{"compound": "reaction MoOCl3 + (CH3)2NNH2 → MoO(CH3N(CH3)NH)Cl2 + HCl in the gas phase", "method": "ωB97X-D3(BJ)", "d(Mo–N) of the new bond in the first product [Å]": 2.00, "Mayer's bond order for the new molybdenum-nitrogen bond in the first-listed product": 1.42, "first product's Hirshfeld charge on molybdenum [e]": 0.70, "distance between the newly bonded H and Cl atoms in the second product [Å]": 1.28, "Mayer bond order between the newly bonded H and Cl atoms in the second product": 0.99}